Simulation summary

Pb2SO [Pmc21, orthorhombic]; LDA (remark: doubtful: it includes the strain energy of another functional's geometry); energy of mixing from PbO and PbS in the Pbcm structure: 165.6 meV/atom